## Bi16Mg7O48Tl (Fmmm, orthorhombic), (100) face
DFT-PBEsol results
surface energy σ: 0.89 J/m2

## Ir2MnTi (Fm-3m, cubic)
DFT-r2SCAN results
density ρ: 13.97 g/cm^3
energy relative to competing phases: -53 meV atom⁻¹
crystal binding energy relative to isolated atoms: 6.32 eV atom⁻¹
N(E_F): 0.12 per eV per atom

## FeIr2 (Immm, orthorhombic), neutral Fe vacancy
DFT-r2SCAN results
change in net spin moment caused by a single vacancy: -2.06 μB

## ThRuSiN (P4/nmm)
DFT-r2SCAN results
V/N: 17.7 A^3/atom

## RuV2 (I4/mmm, tetragonal), (110) face
DFT-r2SCAN results
surface energy σ: 3.06 J/m2

## MnO4Se5Th4 (I4/mmm, tetragonal)
DFT-r2SCAN results
density ρ: 8.62 g/cm^3
energy relative to competing phases: 46 meV atom⁻¹
crystal binding energy relative to isolated atoms: 6.49 eV atom⁻¹

## Cu7Mn11O24 (P1)
r²SCAN+U results
density ρ: 5.44 g/cm^3
energy relative to competing phases: 26 meV atom⁻¹
N(E_F): 0.18 per eV per atom

## Hg4Se5Tl (R3m, rhombohedral)
DFT-r2SCAN results
net spin moment: 0.00 Bohr magnetons per atom

## AlC3Ho3 (Pnma, orthorhombic)
r²SCAN+D4 results
G-modulus: 64 GPa
Young's modulus of elasticity: 165 GPa

## B8OsP8Si15 (C2, monoclinic)
DFT-r2SCAN results
net spin moment: 0.00 Bohr magnetons per atom

## Ga(IO3)3 (gallium(III) iodate) (P63, hexagonal)
DFT-r2SCAN results
formation energy per atom: -0.62 eV atom⁻¹

## Al3Fe4Si (P-1, triclinic), (100) face
RPBE results
energy of oxygen adsorption with the revised Perdew–Burke–Ernzerhof (RPBE) functional: -1.54 eV
energy of nitrogen adsorption with the revised Perdew–Burke–Ernzerhof (RPBE) functional: -0.72 eV
DFT-RPBE ΔΔE_ads(N − O): 0.826 eV